Crystal & Space group & Functional & Energy width ΔE of the transparent range above the lowest plasmon resonance [eV] & Spectral width of the hyperbolic region [eV] & CIELAB chroma C*$_{ab}$ & L* value & a* & Yellowness (b*) \\
\hline
ThCl$_2$ & P$\bar{3}$m1, trigonal & r²SCAN+rVV10 & 0.00 & 1.44 & 40 & 70 & 8 & 39 \\
Ca$_2$Ag & Pnma, orthorhombic & r²SCAN+rVV10 & 0.00 & 0.00 & 5 & 88 & 0.00 & 5 \\